Simulation summary

When tetragonal BiTeS2O (P4/nmm, tetragonal) is calculated with GGA-PBEsol, the K_0 is 78 GPa.
When a neutral selenium-site vacancy in tetragonal Tl2SeBr6 (I4/m, tetragonal) (36-atom supercell, elemental reference states) is calculated with LDA (remark: doubtful: it includes the strain energy of another functional's geometry), the defect formation enthalpy ΔH_f is 2.52 eV.